Computed values

trigonal CsRhPd<sub>2</sub>Sb<sub>2</sub> (space group P-3m1, No. 164), wavelength: 633, thickness: 10 / PBEsol / plasma energy (minimum over polarisation directions) 0.50 eV / ratio of the second-largest to the largest principal plasma energy 1 / reflectivity R(λ = 633 nm) 51 % / plasmonic quality factor −ε<sub>1</sub>/ε<sub>2</sub> at 633 nm 0.17 / color coordinate L* 70 / a* (+ red, − green) 9
V2CrB6 (space group P6/mmm), wavelength: 633, thickness: 10 / PBEsol / plasma energy (minimum over polarisation directions) 3.47 eV / ratio of the second-largest to the largest principal plasma energy 0.74 / reflectivity R(λ = 633 nm) 60 % / plasmonic quality factor −ε<sub>1</sub>/ε<sub>2</sub> at 633 nm 0.45 / color coordinate L* 78 / a* (+ red, − green) 5
tetragonal LiSb<sub>2</sub>Te (space group P4/mmm, No. 123) / r²SCAN+rVV10 / plasma energy (minimum over polarisation directions) 8.35 eV / integrated solar absorptance A<sub>sol</sub> of an optically flat surface 5 % / plasmonic quality factor −ε<sub>1</sub>/ε<sub>2</sub> at 300 nm 2.87
KTa2O5 (space group I41/amd) / r2SCAN / plasma energy (minimum over polarisation directions) 0.27 eV / integrated solar absorptance A<sub>sol</sub> of an optically flat surface 55 % / plasmonic quality factor −ε<sub>1</sub>/ε<sub>2</sub> at 633 nm 0.00 / reflectivity R(λ = 633 nm) 16 % / visible light transmittance of a film 10 nm thick 87 % / reflectance contrast between polarisations at 633 nm 40 points